Within DFT (PBE), MnSiCO in Cm (+1.5% biaxial strain in the (001) plane) is found to have a lattice constant a of 5.426 Å, a lattice constant b of 3.192 Å, a lattice constant c of 5.344 Å, a density of 3.985 g/cm³, a mean distance to the nearest neighbour of 1.865 Å and a shortest distance from O to its first shell of neighbours of 1.765 Å.